Calculated properties

ordered Rb2.5K0.5Bi [P-6m2, No. 187] by r2SCAN+rVV10 → ab-plane hole mass 2.3 m_0, hole eff. mass (c direction) 6.2 m_0
NaCl-type PuSb by r2SCAN+rVV10 → band center ε_5p − E_F of occupied Sb states -2.06 eV